PBEsol run on intergranular diffusion of N along the Σ5 (310)[001] symmetrical tilt boundary in fcc Rh (remark: the same calculation in r2SCAN missed its lab check) finished: relative energy of interstitial N, referenced to the most stable N state there = 0.00 eV